Simulation summary

According to PBEsol, monoclinic As6LaY5 (C2/m, monoclinic) (+1% equibiaxial strain in (010)) has a calculated energy band gap of 0.0 eV.
According to HSE06, tetragonal MoZr7 (P4/mmm, tetragonal) has an E_f of 0.1 eV/atom.